{"formula": "NbSe₂F", "sg": "P2₁2₁2₁", "xc": "DFT (PBEsol)", "hole effective mass mh* harmonically averaged over directions [m0]": 0.708, "energy relative to the Amm2 phase [meV per atom]": -46.35}
{"formula": "α-LiSiNO", "case": "-3.6% uniaxial strain along [010], other dimensions held", "xc": "r2SCAN+D3(BJ)-ATM", "hole effective mass mh* harmonically averaged over directions [m0]": 2.201, "energy difference ΔE with respect to the unstrained lattice [meV per atom]": 7.476, "longitudinal stress in uniaxial tension (+) or compression (−) [GPa]": -7.115}
{"formula": "PbZnSSe", "sg": "P3m1", "case": "+1.5% uniaxial strain along [1-100]", "xc": "PBE+D3(BJ)", "remark": "doubtful: the gap is so narrow that the bands may be inverted", "hole effective mass mh* harmonically averaged over directions [m0]": 0.300}
{"formula": "GeSi9", "sg": "I-4", "xc": "GFN1-xTB (tight binding)", "hole effective mass mh* harmonically averaged over directions [m0]": 0.280, "arithmetic mean of the Voigt and Reuss shear moduli [GPa]": 45.46, "Young's modulus E in the Hill approximation [GPa]": 115.2, "elastic modulus C11 [GPa]": 134.8, "elastic modulus C12 [GPa]": 52.08}
{"formula": "YAl₃O₆", "sg": "R3", "case": "+2.4% uniaxial strain along [0001]", "xc": "DFT (PBEsol)", "remark": "doubtful", "hole effective mass mh* harmonically averaged over directions [m0]": 2.104}
{"formula": "AlB5As6", "sg": "Amm2", "xc": "PBE+D3(BJ)", "hole effective mass mh* harmonically averaged over directions [m0]": 0.472}
{"formula": "InAlO3", "sg": "R3c", "case": "-2% biaxial strain in the (0001) plane", "xc": "DFT (PBEsol)", "hole effective mass mh* harmonically averaged over directions [m0]": 1.977, "energy difference ΔE with respect to the unstrained lattice [meV per atom]": 12.70, "mean in-plane stress σ∥ (positive = tensile) [GPa]": -9.871}
{"formula": "Rb2KAsF6", "sg": "Fm-3m", "xc": "r2SCAN meta-GGA", "hole effective mass mh* harmonically averaged over directions [m0]": 2.072}